First-principles data

| formula | space group | case | method | remark | result |
|---|---|---|---|---|---|
| InAl3N2As2 | Cmm2, no. 35 | - | OFR2 | doubtful: it relaxed to a cell whose proportions differ from the given one's by over 8% | volume per atom 17 Å³/atom |
| Mn2GeBr6 | P-31m, no. 162 | - | r2SCAN+rVV10 | without LO-TO splitting | highest-frequency Γ mode without LO–TO splitting 209 cm-1 |
| Pd10InHgSe2 | I4/mmm, no. 139 | - | PET-MAD-S 1.6 (machine-learned potential) | - | volume per atom 17 Å³/atom |
| DyHgPb | F-43m, no. 216 | - | DFT-HSE06 | doubtful: the cells may be in different spin or electronic states, so their differences needn't come from the stated change | magnetic moment per atom 1.4 μB per atom |
| Ni5Al6 | Immm, no. 71 | (001) plane strained biaxially by +1% | DFT-r2SCAN | - | unit-cell parameter a 4.039 Å; b lattice parameter 5.818 Å; lattice parameter c 11.85 Å; mass per unit volume 5.430 g cm⁻³; average nearest-neighbor distance 2.454 Å; smallest first-neighbour distance of nickel 2.432 Å |
| MnTe2 | P63mc | - | rev-vdW-DF2 | - | theoretical E_g 0.0 eV |
| C3H9Br2ISe | C2/c, no. 15 | - | BEEF-vdW | doubtful: it includes the strain energy of another functional's geometry | enthalpy of formation -0.2 eV per atom |
| tetragonal TaRu | - | at 12 GPa | PBEsol+DMFT | - | maximum long-time d-shell magnetic moment in the paramagnetic phase 0.088 Bohr magnetons; maximum equal-time d-shell moment 1.491 Bohr magnetons; quasi-particle mass in units of the bare band mass 1.072 |